1. Cr$_2$CN (space group P4/mmm): PBE (remark: not the ground state) volume 8.7 Å³/atom
2. Ge2SSe3 (space group C2): SCAN calculated smallest direct gap 2.004 eV